Within r2SCAN+D3(BJ)-ATM, GaAsO4 (gallium orthoarsenate) (C222_1, orthorhombic) is found to have a formation energy of -1.65 eV/atom. When GaAsO4 (P3121) is measured, the formation enthalpy is -240.6 kcal/mol (298 K).
C4 Mo3 Zr1 (I4/mmm, tetragonal) was studied in PBEsol, where its formation energy equals -0.17 eV/atom.
Within MACE-MPA-0 (machine-learned potential), Ag1 In1 Ir1 Mg1 (F-43m, cubic) is found to have a formation energy of -0.20 eV/atom.
Within r2SCAN, Co3 Nb1 Ni1 Rh1 (R3m, rhombohedral) is found to have a formation energy of -0.18 eV/atom.